[r2SCAN with HSE06 band edges] CuZnGaSe3 (Cm), Se vacancy, site 2a at 0.5 0 0.76 (remark: further charges may be stable): trap level Et − Ev (0/2+) = 0.17 eV, trap depth Ec − Et (0/2+) = 1.02 eV